Formula & Functional & Si-C distance to the leaving ligand in the reactant [Å] & Total Wiberg-Mayer bond order to the leaving ligand & Relaxed force constant of the bond that breaks [N/m] & Bader charge on the leaving ligand in the reactant [e] & Electronic dissociation energy to unrelaxed fragments [kJ/mol] \\
\hline
the gas-phase reaction SiH3(CH2Ph) → SiH3 + CH2Ph & PBE0-D3(BJ) & 1.885 & 0.90 & 268 & -0.68 & 369 \\
gas-phase reaction Si(CH2SiMe3)(NMe2)3 → Si(NMe2)3 + CH2SiMe3 & PBE0-D3(BJ) & 1.867 & 0.83 & 276 & -0.71 & 443 \\
gas-phase reaction SiMe3(CH2SiMe3) → SiMe3 + CH2SiMe3 & PBE0-D3(BJ) & 1.877 & 0.88 & 273 & -0.71 & 428 \\
gas-phase reaction SiH3Et → SiH3 + Et & PBE0-D3(BJ) & 1.876 & 0.94 & 280 & -0.67 & 392 \\
gas-phase reaction SiHMe3 → SiHMe2 + Me & PBE0-D3(BJ) & 1.873 & 0.91 & 285 & -0.70 & 422 \\
gas-phase reaction SiEt(NMe2)3 → Si(NMe2)3 + Et & PBE0-D3(BJ) & 1.876 & 0.82 & 277 & -0.71 & 411 \\